{"compound": "ZnVCaF₆", "space_group": "P312", "method": "DFT-PBEsol", "C44 [GPa]": 38.34, "max. atomic spin moment m_s [Bohr magnetons]": 2.356, "ν_VRH": 0.352, "speed of sound (longitudinal, polycrystalline) [km s⁻¹]": 5.470, "v_t (polycrystal) [km s⁻¹]": 2.611, "Debye temperature Θ_D from the average sound velocity [K]": 370.6}
{"compound": "LaMn2AlGaGe", "space_group": "P4mm", "method": "DFT-HSE06", "remark": "doubtful: it relaxed to a cell whose proportions differ from the given one's by over 8%", "C44 [GPa]": -55.66, "max. atomic spin moment m_s [Bohr magnetons]": 4.345}
{"compound": "ordered Zn₀.₂Cd₀.₈S₀.₄Te₀.₆", "space_group": "R3m", "method": "PET-MAD-S 1.6 (machine-learned potential)", "C44 [GPa]": 13.32, "ν_VRH": 0.342, "speed of sound (longitudinal, polycrystalline) [km s⁻¹]": 3.554, "v_t (polycrystal) [km s⁻¹]": 1.742, "Debye temperature Θ_D from the average sound velocity [K]": 188.0}
{"compound": "MgAg2SnS4", "space_group": "I-42m", "method": "SevenNet-l3i5 (machine-learned potential)", "C44 [GPa]": 20.51, "ν_VRH": 0.367, "speed of sound (longitudinal, polycrystalline) [km s⁻¹]": 4.150, "v_t (polycrystal) [km s⁻¹]": 1.903, "Debye temperature Θ_D from the average sound velocity [K]": 219.6}
{"compound": "In₂Cu₂NiPdZr₂", "space_group": "P4̄m2", "method": "MACE-MPA-0 (machine-learned potential)", "C44 [GPa]": 72.11, "ν_VRH": 0.324, "speed of sound (longitudinal, polycrystalline) [km s⁻¹]": 4.702, "v_t (polycrystal) [km s⁻¹]": 2.401, "Debye temperature Θ_D from the average sound velocity [K]": 311.9}
{"compound": "MgHgO2", "space_group": "R-3m", "method": "DFT (LDA)", "C44 [GPa]": -13.38}
{"compound": "Al₄In₂N₃As₃", "space_group": "P3m1", "method": "MACE-MPA-0 (machine-learned potential)", "C44 [GPa]": 31.68, "ν_VRH": 0.350, "speed of sound (longitudinal, polycrystalline) [km s⁻¹]": 5.295, "v_t (polycrystal) [km s⁻¹]": 2.546, "Debye temperature Θ_D from the average sound velocity [K]": 323.8}
{"compound": "CaAgCsTe₂", "space_group": "I4̄m2", "method": "PET-OMat-S+D3(BJ) (machine-learned potential)", "C44 [GPa]": 9.92, "ν_VRH": 0.272, "speed of sound (longitudinal, polycrystalline) [km s⁻¹]": 2.582, "v_t (polycrystal) [km s⁻¹]": 1.445, "Debye temperature Θ_D from the average sound velocity [K]": 145.6}